## triclinic Pd₇Ag₄Au (P1̄)
r²SCAN results
atomic volume: 15.9 Å³/atom

## tetragonal LiAgSO₄ (I4̄)
r²SCAN results
first-order pressure coefficient of the electronic gap: 5.8 meV/GPa
calculated volume deformation potential of the band gap aV: -0.29 eV
calculated direct band gap deformation potential ∂Eg,dir/∂ln V: -0.59 eV
bulk modulus B: 49.5 GPa